Compound; Space group; System; Functional; Remark; Result; observed
1T-NbSe₂; -; -; vdW-DF-cx; -; lowest optical-branch frequency at the BZ center (negative for an imaginary mode) 149.7 cm⁻¹; -
TaNbVN₃; #8; -; HSE12s; -; calculated Eg 0.00 eV; -
In₂BAl₂N₅; #160; -; DFT-PBEsol; -; lowest optical-branch frequency at the BZ center (negative for an imaginary mode) -61.71 cm⁻¹; -
TiCo₂In; #225; -; DFT (LDA); -; average volume per atom 13.0 A^3/atom; -
InAu₂AsS₄; #1; at 2 GPa; HISS; -; calculated Eg 1.46 eV; -
InGa₃BSb₅; #160; -; HSE03; -; calculated Eg 0.00 eV; -
CdZn3SSe3; Cm; -; TASK; -; me* 0.17 m0; -
BaPb2SnTe4; P4/mmm; -; r²SCAN+rVV10; -; hole effective mass mh* harmonically averaged over directions 0.209 m0; -
Cd₃Hg₃S₂Se₄; #156; -; PET-OMat-S (machine-learned potential); -; "c44 13.22 GPa; polycrystalline Poisson's ratio ν (Hill average) 0.352; longitudinal wave speed cL in a polycrystal 3.230 km s⁻¹; polycrystalline shear wave velocity 1.545 km s⁻¹; Debye temperature (elastic) 168.2 K"; -
rock-salt InSe; Fm-3m; -; PET-OMAD-S (machine-learned potential); without LO-TO splitting; top zone-centre optical mode 100 cm⁻¹; InSe (γ (3R), R3m): highest zone-centre phonon 225 cm⁻¹ (single crystal, A1 nonpolar mode, Raman scattering)
CrRh4; I4/mmm; -; DFT (LDA); -; D(E) averaged from about 0.2 eV below to about 0.2 eV above EF 1.148 states/eV per atom; -
Y₃InN; #221; on the lattice of Sc3InN; MACE-MPA-0 (machine-learned potential); -; lowest optical-branch frequency at the BZ center (negative for an imaginary mode) 146.8 cm⁻¹; -